## PbMgZn2Te4 (P3m1)
HSE06 results
mass density: 5.320 g/cm^3
mean nearest-neighbour (NN) spacing: 2.766 Å
unit cell dimension a: 4.449 Å
unit-cell edge length c: 15.89 Å
mean distance d$_{avg}$ of the 4 nearest atoms from the Mg site: 2.763 Å